Within HSE06 ΔSCF on r²SCAN+rVV10 geometries, an N atom (in C8H21HfN2O; bonded to 2 C and Hf) of the adsorbed product of the step O-Hf(NEt2)3* + H2O → O-Hf(NEt2)2(OH)* + HNEt2 (earlier: Hf(NEt2)4 binds at O-H and loses NEt2 as HNEt2) on hydroxylated (-111) surface of monoclinic HfO2 with 2.3 terminal and 2.3 bridging OH groups per nm² (at a coverage of 0.76/nm²) (remark: its lab check passed, but had no case like this; the product may have lower forms) is found to have an EB(N 1s) (adsorbate-free surface E_vac = 0, calibrated to one experimental line) of 402.63 eV.
A surface Co atom (bonded to 7 Si, and to Co of the adsorbate; 0.7 Å below the adsorbate-free surface's top heavy atom) beside reacted Co(CO)3(NO) (split into C2CoNO3 (on Co and Si) and CO (on Co)) on bare CoSi2(111), ending in a Si-Co-Si trilayer (coverage 0.91 per nm²) was studied in r²SCAN ΔSCF on r²SCAN+rVV10 geometries (remark: its lab check passed, but had no case like this; other products may be lower), where its Co 2p3/2 BE shift from the substrate signal equals -0.22 eV, its initial-state Co 2p3/2 chemical shift referenced to the substrate signal equals -0.14 eV and its screening component of the substrate-referenced cobalt 2p3/2 binding-energy shift equals -0.08 eV.
Within harmonic transition-state theory on optB88-vdW//rev-vdW-DF2, CH3N(C)CH3(a) → CH3N(C)CH2(a) + H(a) on the Ru(0001) facet (remark: the same calculation in rev-vdW-DF2 missed its lab check on barriers) is found to have a log₁₀ of the forward rate constant kf (s⁻¹) at 200 °C of 3.9, a log₁₀ of the forward rate constant kf (s⁻¹) at 300 °C of 5.4, a log₁₀ of the forward rate constant kf (s⁻¹) at 400 °C of 6.4 and a base-10 logarithm of the per-site reverse rate constant in s⁻¹ at 300 °C and unit coverages of 5.5.
The reaction AcOH → OAc* + H* (by O-H scission, opening one of the surface's Si-N bonds; AcOH = acetic acid) on NH2/NH-terminated amorphous Si3N4 (4.3 NH2/nm², 4.3 NH/nm²) (A = 1.16 nm², P = 10 Pa) was studied in transition-state theory on HSE06-D3(BJ)//r²SCAN+rVV10 (remark: r2SCAN+rVV10 missed its lab check on sticking probabilities; its edge-sharing tetrahedra may be unusually reactive; one patch of a glass that a learned potential made; the slab has a lower form; with estimated vibrations), where its common logarithm of the forward reaction rate coefficient (per second, from the adsorbed state) at 250 °C equals 7.6.
An In atom (bonded to 6 O; 3.42 Å from the defect) at interstitial H (charge -1; as H on metal; nearest metals Zn at 1.7 Å, Zn at 1.8 Å, In at 2.6 Å, In at 2.9 Å and Ga at 3.0 Å) in amorphous indium gallium zinc oxide with an atomic ratio of In:Ga:Zn = 5:1:6 was studied in DFT (r2SCAN) (remark: not checked against measurements; a learned potential made the glass; usually not the lowest form at this charge; without the cell's charged background, about 0.2 eV higher per unit of positive charge; with the core hole its sign may differ), where its initial-state chemical shift of the In 1s binding energy from its mean in the defect-free film equals 0.27 eV and its initial-state In 1s core-level binding energy shift relative to the same atom in the defect-free structure equals 0.18 eV.
the gas-phase reaction InEt2(hmds) + H2O → InEt2(OH) + SiMe3(NHSiMe3) (hmds: bis(trimethylsilyl)amido) was studied in transition-state theory on PBE0-D3(BJ) (remark: not checked against measurements; the saddle lies below the separated products; the reactants first form a complex; the barrier from the reactants' complex may be much higher), where its log10 k_eff (s⁻¹) per molecule at 100 Pa co-reactant pressure and 200 °C equals 4.5, its log10 k_eff (s⁻¹) per molecule at 100 Pa co-reactant pressure and 300 °C equals 4.1 and its log10 k_eff (s⁻¹) per molecule at 100 Pa co-reactant pressure and 400 °C equals 3.8.
the reaction SiF* → F* + Si* on Si-terminated Mo3Si(110) was studied in harmonic transition-state theory on RPBE//rev-vdW-DF2, where its log₁₀ of the forward rate constant kf (s⁻¹) at 200 °C equals 6.4, its log₁₀ of the forward rate constant kf (s⁻¹) at 300 °C equals 7.5, its log₁₀ of the forward rate constant kf (s⁻¹) at 400 °C equals 8.3 and its base-10 logarithm of the per-site reverse rate constant in s⁻¹ at 300 °C and unit coverages equals 7.0.
BH(ads) on Rh(111) (surface cell area 1.01 nm²) was studied in RPBE//rev-vdW-DF2, where its ΔEf per adsorbate at 1.0 nm^-2 vs. BH3(g) and H2(g), mean equals -1.61 eV, its ΔEf per adsorbate at 4.0 nm^-2 vs. BH3(g) and H2(g), mean equals -1.61 eV, its ΔEf per adsorbate at 6.0 nm^-2 vs. BH3(g) and H2(g), mean equals -1.60 eV, its ΔEf per adsorbate at 7.9 nm^-2 vs. BH3(g) and H2(g), mean equals -1.59 eV, its ΔEf per adsorbate at 9.9 nm^-2 vs. BH3(g) and H2(g), mean equals -1.59 eV and its ΔEf per adsorbate at 11.9 nm^-2 vs. BH3(g) and H2(g), mean equals -1.57 eV.